Calculated properties

Calculations on ZrTaC2 (P4/mmm) with r2SCAN+D3(BJ)-ATM (remark: doubtful) yield a density of states within about 0.4 eV of the Fermi level of 0.269 states/eV per atom and an energy of mixing from ZrC and TaC in the Fm-3m structure of -0.611 meV/atom. Calculations on LiBiCl2Br2 (Cmmm, No. 65) with r2SCAN+rVV10 (remark: without LO-TO splitting) yield a highest zone-center phonon frequency of 269 cm-1. With r²SCAN, we obtain for TiCoCuAl (Pmm2, No. 25) a volume of 13.0 Å³/atom. With HSE06@PBE, we obtain for Si_i^0 in Ga2SiO5 (Pnma, No. 62) (32-atom supercell) (remark: doubtful) a computed widest gap near the Fermi level of 1.801 eV. With HSE03, we obtain for Sc substituting for Mo in W3MoS8 (P-6m2) (1 in 4) (remark: doubtful: the moment doesn't fit the electron count, so bands are partly filled on this k-mesh) a computed gap between filled and empty levels of 0.000 eV, a net spin moment of the cell of 2.5 μB and a largest spin moment on one atom of 0.546 μB. With B3LYP, we obtain for W_Mo in sodium molybdate (I41/amd, No. 141) (substituted fraction x = 1/4) a computed widest gap near the Fermi level of 6.267 eV and a computed gap between filled and empty levels of 6.267 eV. Measurements on undoped Na2MoO4 (Fd-3m) find an optical gap of 4.57 eV (absorption edge from [F(R)hv]^2 plot, UV-Vis diffuse reflectance). Calculations on Sn2CdSeTe2 (P3m1, No. 156) with GGA-PBE yield a density of states within about 0.4 eV of the Fermi level of 0.155 states/eV per atom. Calculations on Al substituting for Si in HfMoSi (Pnma) (25% Al) with MS2 yield a density of states within about 0.4 eV of the Fermi level of 0.339 states/eV per atom. With GGA-PBEsol, we obtain for a neutral Ge-on-Si antisite in GeSiO4 (P21) (24-atom cell, from the pure elements) (remark: doubtful) a formation energy of 3.47 eV. With MACE-MPA-0 (machine-learned potential), we obtain for BaSrZrTiO6 (Pmm2) an elastic Debye temperature of 498.9 K. With GGA-PBEsol, we obtain for Pb4SnS4Se(1 0 0) surface (I4mm, No. 107) (film thickness 8.5 Å) an ionization energy of 4.66 eV. With rSCAN, we obtain for the (100) surface of NbRuAl2 (I-4m2) (7.9 Å film) (remark: doubtful: it includes the strain energy of another functional's geometry) a surface energy of 1.90 J/m2. Calculations on Ga5AlP3Sb3 (P3m1, No. 156) with HSE (remark: doubtful: the step to a band edge, which was taken from another method's bands, may not hold here) yield a computed gap between filled and empty levels of 0.000 eV. Calculations on Hf2P3I3 (Pm, No. 6) with r²SCAN (remark: doubtful: it includes the strain energy of another functional's geometry) yield a formation energy of -0.54 eV/atom. With rev-vdW-DF2, we obtain for Y2BiO2 (I4/mmm, No. 139) a density of states within about 0.2 eV of the Fermi level of 0.127 states/eV per atom. With HSE06@PBE, we obtain for wurtzite cadmium selenide(11-20) surface (P63mc, No. 186) (film thickness 4.3 Å) an ionization energy of 6.50 eV. In experiments on CdSe (P63mc), the ionisation energy is 6.65 eV.